DFT results

| Compound | Case | Theory | Remark | lg of the uptake rate on Mo(110) relative to that on hydroxylated Si₃N₄, at 250 °C | lg of the uptake rate on Mo(110) relative to that on hydroxylated Si₃N₄, at 400 °C | lg of the uptake rate on Mo(110) relative to that on hydroxylated Si₃N₄, at 550 °C |
|---|---|---|---|---|---|---|
| bare Mo(110) versus β-Si₃N₄(0001) with 6.0 OH and 6.0 NH per nm² | initial uptake of MoCl5 with no inhibitor, 10 Pa precursor partial pressure | transition-state theory on rev-vdW-DF2//r2SCAN+rVV10 (no better than guessing on published processes) | this method missed its lab check on sticking probabilities; first steps on ideal surfaces, not a film's selectivity; the slab has a lower form; this approach missed its lab check on selectivity; uptake on Mo(110) may be too high; uptake on hydroxylated Si3N4 may be too high | 6.5 | 6.0 | 5.7 |